Computed values

Within r²SCAN, hexagonal Fe3Nb2Ge [P63/mmc, hexagonal] is found to have a reflectivity (450 nm) of 54 %, a reflectivity (550 nm) of 57 %, a reflectivity (633 nm) of 54 % and a reflectivity (650 nm) of 54 %.
orthorhombic PdBa2 [Pnnm, orthorhombic] was studied in r²SCAN, where its reflectivity (450 nm) equals 28 %, its reflectivity (550 nm) equals 47 %, its reflectivity (633 nm) equals 59 % and its reflectivity (650 nm) equals 60 %.
Within r²SCAN, FePd6Ag [P4/mmm] is found to have a reflectivity (450 nm) of 65 %, a reflectivity (550 nm) of 69 %, a reflectivity (633 nm) of 68 % and a reflectivity (650 nm) of 68 %.
Within r²SCAN, PaPt3 [P63/mmc] is found to have a reflectivity (450 nm) of 49 %, a reflectivity (550 nm) of 45 %, a reflectivity (633 nm) of 51 % and a reflectivity (650 nm) of 52 %.
HfRh4Ga3 [P4/mmm] was studied in r²SCAN, where its reflectivity (450 nm) equals 51 %, its reflectivity (550 nm) equals 47 %, its reflectivity (633 nm) equals 45 % and its reflectivity (650 nm) equals 46 %.
Within r2SCAN+rVV10, tetragonal SnLa4S3 [I4/mmm, tetragonal] is found to have a reflectivity (450 nm) of 29 %, a reflectivity (550 nm) of 31 %, a reflectivity (633 nm) of 33 % and a reflectivity (650 nm) of 33 %.
Sc3Au4Al7 [C2/m] was studied in r²SCAN, where its reflectivity (450 nm) equals 50 %, its reflectivity (550 nm) equals 54 %, its reflectivity (633 nm) equals 57 % and its reflectivity (650 nm) equals 58 %.
hexagonal Re2Hf [P63/mmc, hexagonal] was studied in r²SCAN, where its reflectivity (450 nm) equals 54 %, its reflectivity (550 nm) equals 63 %, its reflectivity (633 nm) equals 66 % and its reflectivity (650 nm) equals 65 %.
Within r²SCAN, tetragonal Zn2Pt2Mg [P4/mbm, tetragonal] is found to have a reflectivity (450 nm) of 52 %, a reflectivity (550 nm) of 55 %, a reflectivity (633 nm) of 57 % and a reflectivity (650 nm) of 57 %.
monoclinic NiMoSi [P21/m, monoclinic] was studied in r²SCAN, where its reflectivity (450 nm) equals 46 %, its reflectivity (550 nm) equals 53 %, its reflectivity (633 nm) equals 54 % and its reflectivity (650 nm) equals 54 %.
tetragonal SnGaPt4 [P4/mmm, tetragonal] was studied in r²SCAN, where its reflectivity (450 nm) equals 55 %, its reflectivity (550 nm) equals 57 %, its reflectivity (633 nm) equals 57 % and its reflectivity (650 nm) equals 58 %.
Within r²SCAN, BaAg2P2 [I4/mmm] is found to have a reflectivity (450 nm) of 34 %, a reflectivity (550 nm) of 39 %, a reflectivity (633 nm) of 43 % and a reflectivity (650 nm) of 42 %.
monoclinic InHF [C2/m, monoclinic] was studied in r2SCAN+rVV10, where its reflectivity (450 nm) equals 38 %, its reflectivity (550 nm) equals 34 %, its reflectivity (633 nm) equals 33 % and its reflectivity (650 nm) equals 33 %.
orthorhombic ZnY3C [Pnma, orthorhombic] was studied in r²SCAN, where its reflectivity (450 nm) equals 42 %, its reflectivity (550 nm) equals 47 %, its reflectivity (633 nm) equals 46 % and its reflectivity (650 nm) equals 47 %.
monoclinic AlIn2Ag8 [C2/m, monoclinic] was studied in r²SCAN, where its reflectivity (450 nm) equals 58 %, its reflectivity (550 nm) equals 70 %, its reflectivity (633 nm) equals 72 % and its reflectivity (650 nm) equals 72 %.
Within r²SCAN, monoclinic Al2WTa [Pm, monoclinic] is found to have a reflectivity (450 nm) of 51 %, a reflectivity (550 nm) of 54 %, a reflectivity (633 nm) of 52 % and a reflectivity (650 nm) of 52 %.